DFT results

compound, symmetry, method, remark, formation energy per atom [eV/atom], measured
SnGeSi6O16, "C2, monoclinic", DFT-PBEsol, -, -2.54, -
alpha-quartz germanium dioxide, -, DFT-PBEsol, -, -1.70, formation enthalpy -131.7 kcal/mol (quartz type)
Hg4K3CsSb4, "P2/m, monoclinic", DFT-PBE, -, -0.37, -
NbTi2N3, "I4/mmm, tetragonal", DFT-PBE, doubtful: it includes the strain energy of another functional's geometry, -1.42, -